r2SCAN+rVV10 gives a tetragonal-phase (P4mm) BaTiO₃ (001) capacitor with a SrO-ended SrRuO₃(001) lower electrode and an Ag(001) upper electrode, shorted (17 cation planes thick, ending in TiO2, cubic perovskite SrRuO3 and fcc Ag strained to fit the film, abrupt single-domain model, polarized away from the top interface, reached by spontaneous reversal from the opposite polarity, planes counted from the interface that the polarization points away from) (remark: not checked against measurements) a density of states at the Fermi level in cation plane 7 of 0.0034 per eV per cation, a density of states at the Fermi level in cation plane 8 of 3.5e-05 per eV per cation, a density of states at the Fermi level in cation plane 9 of 0.0017 per eV per cation, a density of states at the Fermi level in cation plane 10 of 1.8e-05 per eV per cation, a density of states at the Fermi level in cation plane 11 of 0.00094 per eV per cation and a density of states at the Fermi level in cation plane 12 of 1.3e-05 per eV per cation.

r2SCAN+rVV10 gives a zero-bias (short-circuit) wurtzite GaN(0001) capacitor with two RuO₂-terminated SrRuO₃(001) contacts (8 cation planes thick, cubic perovskite SrRuO3 strained to fit the film, single domain, planes counted from the interface that the polarization points away from) (remark: not checked against measurements; an electrode reconstructed; an interface reacted) a density of states at the Fermi level in cation plane 7 of 0.0053 per eV per cation and a density of states at the Fermi level in cation plane 8 of 0.022 per eV per cation.

r2SCAN+rVV10 predicts that the Mo/o-ZrO₂/Mo stack in short circuit ((001)-oriented Pca2_1 film, (110)-oriented metal) (8 cation planes thick, bcc Mo strained to fit the film, abrupt single-domain model, polarization counted from cubic fluorite, with 1/2 O removed and 1/2 N added for each outermost cation at its top interface, polarized toward the top interface, planes counted from the interface that the polarization points away from) (remark: not checked against measurements) has a density of states at the Fermi level in cation plane 7 of 0.026 per eV per cation and a density of states at the Fermi level in cation plane 8 of 0.20 per eV per cation.

r2SCAN+rVV10 predicts that a shorted PbZr₀.₅Ti₀.₅O₃-based FeCAP (P4mm phase, (001) orientation) with Au(001) electrodes (16 cation planes thick, ending in (Zr,Ti)O2 below and PbO above, ordered alloy, fcc Au strained to fit the film, abrupt single-domain model, polarized away from the top interface, planes counted from the interface that the polarization points away from) (remark: not checked against measurements) has a density of states at the Fermi level in cation plane 7 of 3.4e-06 per eV per cation, a density of states at the Fermi level in cation plane 8 of 2.1e-06 per eV per cation, a density of states at the Fermi level in cation plane 9 of 3.2e-07 per eV per cation, a density of states at the Fermi level in cation plane 10 of 9.8e-06 per eV per cation, a density of states at the Fermi level in cation plane 11 of 3e-06 per eV per cation and a density of states at the Fermi level in cation plane 12 of 0.00019 per eV per cation.

r2SCAN+rVV10 predicts that a short-circuited metal-ferroelectric-metal capacitor with (001)-oriented Pca21 ZrO₂ and CoAl(110) electrodes (8 cation planes thick, CsCl-type CoAl strained to fit the film, abrupt single-domain model, polarization counted from cubic fluorite, polarized from bottom to top, with one O moved from the film's outermost layer into the electrode at the bottom interface, one per 80 Å², neutral cell, planes counted from the interface that the polarization points away from) (remark: not checked against measurements; the electrode is strained by up to 6.5%) has a density of states at the Fermi level in cation plane 7 of 0.0039 per eV per cation and a density of states at the Fermi level in cation plane 8 of 0.066 per eV per cation.

r2SCAN+rVV10 gives the Mo/o-Hf₀.₅Zr₀.₅O₂/Mo stack in short circuit ((001)-oriented Pca2_1 film, (110)-oriented metal) (8 cation monolayers, chemically ordered alloy, epitaxially strained bcc Mo, ideal abrupt monodomain, nonpolar reference cubic fluorite, P up from the bottom to the top electrode, single interstitial H between cation planes 6 and 7 (from the bottom), one per 79 Å² of cell area, charge-neutral, planes counted from the interface P points away from (the bottom)) (remark: not checked against measurements) a density of states at the Fermi level in cation plane 7 of 0.011 per eV per cation and a density of states at the Fermi level in cation plane 8 of 0.17 per eV per cation.